{"compound": "AuSb (1 1 0) surface", "space_group": "Fm-3m", "method": "r²SCAN", "surface formation energy [J m-2]": 0.60}
{"compound": "TiDySbO6 (2 1 0) surface", "space_group": "Pna21", "method": "r²SCAN", "surface formation energy [J m-2]": 1.26}
{"compound": "Os3Ge7 (1 1 0) surface", "space_group": "Im-3m", "method": "r²SCAN", "surface formation energy [J m-2]": 1.37}
{"compound": "In2SbAs (1 1 0) surface", "space_group": "I-42d", "method": "r²SCAN+rVV10", "surface formation energy [J m-2]": 0.61}